{"compound": "N vacancy in a stack of amorphous HfO2 and amorphous SiO2 between TiN(001) electrodes with 1.7 more O per nm²", "system": "4.2 Å inside the electrode from interface 1 (with the amorphous HfO2), at a site bonded to 6 Ti, 8.6×10¹³ per cm²", "method": "r²SCAN", "remark": "one site in one model", "closest Ti-Ti approach across the vacancy [Å]": 3.05}